Calculated properties

According to PBE0@PBE, hexagonal N2S2Y2Zr (P-6m2, hexagonal) has a theoretical bandgap of 2.61 eV.
According to SevenNet-0+D3(BJ) (machine-learned potential), monoclinic Hf2S8TiZr (P2/m, monoclinic) (-3% biaxial strain in the (001) plane) has an average volume per atom of 20.0 Å^3/atom.